Calculated properties

Compound	Space group	System	Functional	Remark	Computed smallest direct gap [eV]
ordered GeS0.2Te0.8	Cm	(010) surface, 4.1 Å film	HSE06	doubtful	0.949